NiCu3, (001)-oriented slab, film thickness ca. 13 Å, Miller–Bravais indices {10-10} in the underlying hexagonal lattice; HSEsol; density of states within about 0.2 eV of the Fermi level 0.272 states/eV per atom
CaPb (space group P4/mmm), (101) surface, 11.2 Å film; r²SCAN+rVV10 (remark: doubtful); density of states within about 0.2 eV of the Fermi level 0.527 states/eV per atom
(0 0 1) CaRhP surface (space group P213), 9.2 Å thick film; HSE06 hybrid DFT; density of states within about 0.2 eV of the Fermi level 0.425 states/eV per atom
NbRh, (001)-oriented slab, thickness ≈ 11 Å, V substituted for the outermost Nb; optB86b-vdW+SOC; density of states within about 0.2 eV of the Fermi level 1.024 states/eV per atom; largest spin moment on one atom 1.289 μB; largest orbital moment on one atom, in size 0.019 μB
(0 0 1) rocksalt yttrium monoselenide surface (space group Fm-3m), 11.4 Å thick film; WC; density of states within about 0.2 eV of the Fermi level 0.514 states/eV per atom
(0 0 1) Ag4SnSe5 surface (space group I4/m), 10.9 Å thick film; BEEF-vdW; density of states within about 0.2 eV of the Fermi level 0.451 states/eV per atom
La5As4S (space group I4/mmm); vdW-DF-cx; density of states within about 0.2 eV of the Fermi level 0.238 states/eV per atom
SrMnSi, (100)-oriented slab, ~10 Å thick, indexed on the ordered crystal's axes, outermost Sr replaced by La; r2SCAN meta-GGA; density of states within about 0.2 eV of the Fermi level 0.559 states/eV per atom; spin polarisation near the Fermi level -38.39 %; largest spin moment on one atom 2.521 μB